First-principles data

| Crystal | Symmetry | Case | Functional | Remark | Isotropic ¹⁷⁷Hf hyperfine coupling a [MHz] | Axial ¹⁷⁷Hf hyperfine coupling b (A∥ = a + 2b) [MHz] |
|---|---|---|---|---|---|---|
| monoclinic HfO2 | P21/c | interstitial W, charge -3, spin 1/2, about C1 symmetry, nucleus: Hf with 7 O at 2.10 to 2.27 Å and 1 W at 2.57 Å, 2.57 Å from the atom with the most spin | PBEsol on HSE06 geometries | hardly checked against measurements for such a metal; this charge is never the stable one; the isotropic part lacks core polarization | 34.5 | 6.11 |